Within r2SCAN+rVV10, Ca6Sn2NS in Fm-3m is found to have a mean atomic volume of 26 Å³ per atom.